Ir2B3 in P63/mmc, (10-10) surface, 10.7 Å film
functional: vdW-DF2
remark: doubtful: it includes the strain energy of another functional's geometry
surface energy γ: 1.4 J m⁻²

GaAuCa in No. 12
functional: r2SCAN+SOC
remark: doubtful: it includes the strain energy of another functional's geometry
ΔE$_{f}$: -0.8 eV atom⁻¹